LC-ωPBE-D3(BJ)/SMD//B3LYP-D4 gives Si–O bond scission in Si(CH3)(OH)2–OSiH3 (low-k SiCOH cluster model) by H3PO4 together with H3O⁺ in water (3 additional explicit water molecules, 1 M preassociated etchant, associative pathway) (remark: this method missed its lab check) a Gibbs energy of the reactant complex relative to the separated reactants (25 °C) of 17.7 kJ/mol, a Gibbs energy of the first transition state relative to the separated reactants (Si-O forms and H transfer, 25 °C) of 81.8 kJ/mol, a Gibbs energy of the intermediate relative to the separated reactants (adduct, 25 °C) of 75.7 kJ/mol, a Gibbs energy of the second transition state relative to the separated reactants (Si-O breaks and H transfer, 25 °C) of 78.3 kJ/mol and a Gibbs energy of the product complex relative to the separated reactants (25 °C) of 38.9 kJ/mol.